DFT results

NMe3 adsorbed on Ir(111), with a quarter layer of O in fcc hollows (2×2), intact molecule, surface coverage 0.98 nm^-2 by r2SCAN+rVV10 -> shortest bond from adsorbate N to surface Ir 2.29 Å, largest change in C-N bond length on adsorption 0.037 Å, largest change in C-H bond length on adsorption -0.010 Å